* P63/mmc Pr(0001) on Pnma SnS(100): r2SCAN+rVV10 with HSE06 band edges (remark: this method failed a lab check: a barrier's change between two metals on one substrate; 4f levels left out) electron barrier 0.07 eV
* AlGaN2(0001)/Y3Si5 interface: r2SCAN with HSE06 band edges (remark: this method failed its lab check) electron barrier 0.79 eV
* monolayer BiOCl on Mo(110): r2SCAN+rVV10 with HSE06 band edges (remark: the sheet didn't stay whole; this method failed a lab check: a barrier's change between two contacts, against spectra) electron barrier -0.259 eV
* Cu on CdTe(001): r2SCAN with HSE06 band edges (remark: this method failed a lab check: a barrier's change between two contacts on one III–V crystal; this method failed a lab check: a barrier's change between two nitrides or other such compounds on Si or Ge) electron barrier 0.27 eV, hole barrier 0.97 eV; vs experiment: Cu on CdTe: Schottky barrier for electrons 0.82 eV (300 K, n-type, highest reported value), Schottky barrier for holes 0.65 eV (p-type, Br2-methanol-etched surface)